Calculated properties

r²SCANh gives BiCdO3 in R3 a formation energy from the elements of -1.11 eV atom⁻¹.
strained cells' stresses (r²SCAN+rVV10) predicts that digallium tritelluride (Ga2Te3) in Cc, monoclinic (temperature: 600, bands: hse06, carriers: holes, doping: 19) has a longitudinal elastic constant c_l (input to AMSET) of 57 GPa.
r²SCAN predicts that Cs2Cr3Hf4Si3O24 in C2, monoclinic has a net spin moment of 0.00 μB/atom.
r²SCAN predicts that the (0001) surface of Mo2CrHg3B6P12 in P-62m (no spin) has an E_vac − E_F of 4.73 eV.